Calculated properties

| Crystal | Functional | Remark | Result |
|---|---|---|---|
| gas-phase reaction InCl₃ + N₂H₄ → In(NH₂NH)Cl₂ + HCl | collision-limit rate theory on PBE0-D3(BJ)//ωB97X-D3(BJ) | the same calculation in ωB97M-V missed its lab check on rates; no saddle was found, and the real rate may be far lower; the pair may be trapped as a complex | log10 of an upper limit on the rate constant (cm³ molecule⁻¹ s⁻¹) at 100 °C in the high-pressure limit -22.4; log10 of an upper limit on the rate constant (cm³ molecule⁻¹ s⁻¹) at 200 °C in the high-pressure limit -19.7; log10 of an upper limit on the rate constant (cm³ molecule⁻¹ s⁻¹) at 300 °C in the high-pressure limit -17.8; log10 of an upper limit on the rate constant (cm³ molecule⁻¹ s⁻¹) at 400 °C in the high-pressure limit -16.5 |
| *Al(CH₃)₂ClF → *Al(CH₃)₂F + *Cl on Al₃Ti(110) (Al-terminated) | harmonic transition-state theory on RPBE//rev-vdW-DF2 | - | log₁₀ of the forward rate constant kf (s⁻¹) at 200 °C 5.7; log₁₀ of the forward rate constant kf (s⁻¹) at 300 °C 6.9; log₁₀ of the forward rate constant kf (s⁻¹) at 400 °C 7.7; log10 kb (s⁻¹ per site, unit coverages) at 300 °C 10.1 |